PBEsol ΔSCF on r²SCAN+rVV10 geometries gives a surface Ti atom (bonded to 2 F and 4 O, and to O of the adsorbate; 1.5 Å below the adsorbate-free surface's top heavy atom) beside intact adsorbed HCOOH on anatase TiO2(101) fluorinated to 5.2 terminal and 5.2 bridging F per nm² (at a coverage of 0.86/nm²) (remark: its lab check passed, but had no case like this; its calibration, in a metal, may not carry over; functionals disagree widely; less sure for a transition metal in a compound) a core-level Ti 2p3/2 binding energy (from the vacuum level of the adsorbate-free surface, calibrated to one measured line) of 465.30 eV.